First-principles data

formula  case  functional  remark  work of separation on the Rh side of the interface, with the Rh interfacial layer left behind [J/m^2]
coincidence interface of Rh(111) with Ti-terminated TiN(111)  lattices matched 16:13 by surface cells, in-plane rotation 13.9°, TiN lattice strained to fit by -0.4% and -0.4%  r2SCAN+rVV10  not checked against measurements; an idealized interface  4.17
coincidence interface of Rh(111) with N-terminated wurtzite AlN(000-1)  lattices matched 4:3 by surface cells, in-plane rotation 30°, AlN lattice strained to fit by -0.1% and -0.1%  RPBE  not checked against measurements; an idealized interface  3.40
coincidence interface of Rh(111) with N-terminated WC-type TaN(0001)  lattices matched 16:13 by surface cells, in-plane rotation 13.9°, TaN lattice strained to fit by 1.5% and 1.5%  r2SCAN+rVV10  not checked against measurements; an idealized interface  5.17